{"compound": "cubic NdSe(100)/cubic Rb₂O(100)", "method": "r²SCAN+rVV10 with HSE06 band edges", "remark": "this method failed a lab check: a barrier's change between two metals on one substrate; 4f levels left out", "barrier height ΦBn [eV]": 2.07, "barrier height ΦBp [eV]": 0.67}
{"compound": "B replacing Si at the interface between Si(001) and SiO₂, dimer interface model", "system": "incorporated dose: 0.42x10^14 at/cm2", "method": "r²SCAN", "remark": "includes band bending; an idealized interface; this method failed its lab check", "upward shift of the SiO₂ band edges relative to silicon caused by the dopant [eV]": 0.36}
{"compound": "amorphous B0.7La0.3O1.09N0.27 on GaN", "method": "r²SCAN with hybrid band edges", "remark": "a learned potential made the glass", "valence band offset (VBO, barrier for holes from GaN into B₀.₇La₀.₃O₁.₀₉N₀.₂₇) [eV]": 0.323}
{"compound": "PbF₂(110) (fluorite structure)–Cr(110) interface", "method": "r²SCAN+rVV10", "remark": "this method failed a lab check: a work of adhesion's change between two substrates", "reversible work per unit area to separate the interface into two free surfaces [J/m^2]": 1.49, "work of adhesion (limited to the metal's work of cohesion) [J/m^2]": 1.49, "Young–Dupré contact angle [degrees]": 122}
{"compound": "orthorhombic FeP₂(001)/CdSb-type ZnAs(001) interface", "method": "r²SCAN+rVV10", "work per unit area to separate the interface into two free surfaces [J/m^2]": 1.63, "shortest interatomic distance across the interface [Å]": 2.29, "dipole-induced potential shift at the interface [eV]": 0.40}
{"compound": "F-43m ZnS(100) on C2/c Bi2Ti4O11(100)", "method": "r²SCAN+rVV10", "work per unit area to separate the interface into two free surfaces [J/m^2]": 0.37, "shortest interatomic distance across the interface [Å]": 1.98, "dipole-induced potential shift at the interface [eV]": 0.70}
{"compound": "ScPd/InAlAs₂(001) Schottky contact", "method": "r²SCAN with HSE06 band edges", "remark": "this method failed its lab check", "barrier height ΦBn [eV]": 0.32, "barrier height ΦBp [eV]": 1.04}
{"compound": "monolayer PdSe2 on Al(100)", "method": "r²SCAN+rVV10 with HSE06 band edges", "remark": "the sheet didn't stay whole; this method failed a lab check: a barrier's change between two contacts, against spectra", "barrier height ΦBn [eV]": 1.175, "barrier height ΦBp [eV]": 1.07}
{"compound": "LaB₆/β-Ga₂O₃(100) Schottky contact", "method": "r²SCAN", "γ_int [J/m^2]": -1.71}
{"compound": "MoIr3 on Ga2AsSb(001)", "method": "r²SCAN", "γ_int [J/m^2]": 1.06}
{"compound": "Cmce BaSiN2(010) on Fm-3m CaF2(110)", "method": "r²SCAN+rVV10 with HSE06 band edges", "valence band offset (BaSiN₂ relative to CaF₂) [eV]": 5.83, "conduction band offset (BaSiN₂ relative to CaF₂) [eV]": 0.47}
{"compound": "Im-3m K(111) on P42/nmc ZrO2(101)", "method": "r²SCAN+rVV10", "shortest interatomic distance across the interface [Å]": 2.72, "dipole-induced potential shift at the interface [eV]": -0.71}